Calculated properties

crystal & case & theory & remark & result \\
\hline
amorphous HfO2 with 6.7 OH per nm² & reaction [C6H4FN]H* + Hf(NMe2)4 → [C6H4FN]Hf(NMe2)3* + HNMe2 (Hf(NMe2)4 = tetrakis(dimethylamido)hafnium) at a full inhibitor layer of FC6H4NH2 (bound by FC6H4NH2 + OH* → C6H5NF* + H2O; 3.3 per nm²), less one molecule per cell,, 1.19 nm² cell, gas at 10 Pa & transition-state theory on ωB97M-V//r²SCAN+rVV10 & not checked against measurements; one patch of a glass that a learned potential made; with estimated vibrations & log10 of the first-order rate constant for reaction of the adsorbed species, in s⁻¹, at 250 °C 0.2 \\
non-crystalline SiO₂ with 4.1 surface OH groups per square nanometer & HfCl4 adsorbed on a full inhibitor layer of (dimethylamino)dimethyl(3,3,3-trifluoropropyl)silane (bound by SiMe2(C2H4CF3)(NMe2) + H* → SiC5H10F3* + C2H7N; 2.1 per nm²), 1.45 nm² periodic slab model & transition-state theory on r²SCAN+rVV10 & not checked against measurements; one patch of a glass that a learned potential made; the slab has a lower form; with estimated vibrations & Arrhenius Ea for molecular desorption at 250 °C 0.68 eV; base-10 logarithm of the Arrhenius A factor for non-dissociative desorption in s⁻¹ at 250 °C 17.3; log10 of the first-order rate constant for molecular desorption in s⁻¹ at 150 °C 9.2; log10 of the first-order rate constant for molecular desorption in s⁻¹ at 250 °C 10.8; log10 of the first-order rate constant for molecular desorption in s⁻¹ at 350 °C 11.8 \\